[r2SCAN meta-GGA] δ-AuSn, silicon at the tin position, doped with 12.5% silicon: a = 4.308 Å, lattice parameter c = 5.586 Å, average nearest-neighbor distance at the 6-coordinate dopant site = 2.644 Å, relative variation of the volume per atom = -2.898 %
[PBE0] Zn2SnGeN4 in Pmn21: 50th-percentile optical transition energy = 9.102 eV
[HISS] Ta2MoAlN2 in P21/m, neutral N vacancy (next to 1 Mo and 5 Ta), 24-atom cell: electronic density of states near the Fermi level (within about 0.4 eV) = 0.235 states/eV per atom
[rVV10] Ti6CuAl in P-6m2, neutral titanium self-interstitial, supercell of 24 atoms: electronic density of states near the Fermi level (within about 0.4 eV) = 1.207 states/eV per atom
[DFT-LDA] NiSn6Bi in C2/m, (110) surface plane, slab thickness = 17.1 Å: vacuum work function = 4.44 eV
[HSE06 hybrid DFT] K2CuCoH6, (11-20) film, about 11 Å thick (on the ordered crystal's own axes), with Cl for the outermost H: computed lowest direct band-gap energy E_dir = 1.861 eV
[DFT-LDA] HfNb2MoC4 in C2/m: electronic density of states near the Fermi level (within about 0.2 eV) = 0.431 states/eV per atom
[r2SCAN+rVV10] K2MnHgCl6 in P-1, (110) surface, 3.6 Å film (remark: not the ground state): total magnetic moment per atom = 0.50 Bohr magnetons per atom